iridium silicide Ir₂Si [I4/mmm], on the lattice of Pt2Si
functional: GGA-PBEsol
bulk modulus: 223 GPa

Mo₄AuGeC₂ [P6̄m2]
functional: r²SCAN
bulk modulus: 226 GPa

Mg₃Zn₃Se₂Te₄ [P3m1]
functional: MACE-MPA-0 (machine-learned potential)
bulk modulus: 43 GPa

Cu₈Sn intermetallic [I4/mmm]
functional: GGA-PBEsol
bulk modulus: 150 GPa

hafnium cobalt selenide Hf₆CoSe₂ [P6̄2m]
functional: rVV10
bulk modulus: 128 GPa

B2 ZnY [Pm3̄m]
functional: r²SCAN
bulk modulus: 66 GPa
measured: bulk modulus 62 GPa

TiTa₃ intermetallic [Fm3̄m]
functional: GGA-PBEsol
bulk modulus: 181 GPa

Ca₂ZnSO₆ [R3̄]
functional: MACE-MPA-0 (machine-learned potential)
bulk modulus: 143 GPa

V₂CrMo intermetallic [P4/mmm]
functional: GGA-PBEsol
bulk modulus: 238 GPa

BaCuZn₂ intermetallic [R3̄m]
functional: MACE-MPA-0 (machine-learned potential)
bulk modulus: 41 GPa

Mn₄GaAl intermetallic [Cmmm]
functional: SevenNet-l3i5 (machine-learned potential)
remark: doubtful: it relaxed to a cell whose proportions differ from the given one's by over 8%
bulk modulus: 120 GPa

CsGeSbI6 [P312]
functional: MACE-MPA-0 (machine-learned potential)
bulk modulus: 8 GPa

Mg₄Sb₂N [I4/mmm]
functional: r²SCAN
bulk modulus: 68 GPa

MgPt6Ga [P4/mmm]
functional: HSE06
bulk modulus: 226 GPa

MoCr7 [I4/mmm], at 6 GPa
functional: r²SCAN
bulk modulus: 298 GPa

La2Pt5Si2 [P4/mmm]
functional: SevenNet-0 (machine-learned potential)
bulk modulus: 132 GPa

Se₂S [C2]
functional: rev-vdW-DF2
remark: doubtful: it relaxed to a cell whose proportions differ from the given one's by over 8%
bulk modulus: 22 GPa

krypton [Im3̄m]
functional: MACE-MPA-0+D3(BJ) (machine-learned potential)
bulk modulus: 2 GPa
measured: Kr (solid, Fm-3m): bulk modulus 3.44 GPa

sodium barium lanthanum bromide NaBaLaBr₆ [P3]
functional: MACE-MPA-0 (machine-learned potential)
bulk modulus: 28 GPa

barium lutetium oxide Ba₂Lu₂O₅ [P4/mmm]
functional: HSE06
bulk modulus: 103 GPa

lutetium palladium zinc silicide Lu₂Pd₃ZnSi₄ [P4̄m2]
functional: HSE06
bulk modulus: 134 GPa

ScSeF [P63mc]
functional: GGA-PBEsol
bulk modulus: 84 GPa

Na2LiRhH6 [P-3m1]
functional: r²SCAN
bulk modulus: 21 GPa

Ag₅Sn intermetallic [R32]
functional: AM05
bulk modulus: 111 GPa